First-principles data

| formula | space group | case | theory | V/N [Å3/atom] |
|---|---|---|---|---|
| LiCo₆Ge₃Si₃ | P6̄m2, No. 187 | under 3 GPa pressure | MACE-MPA-0 (machine-learned potential) | 12.2 |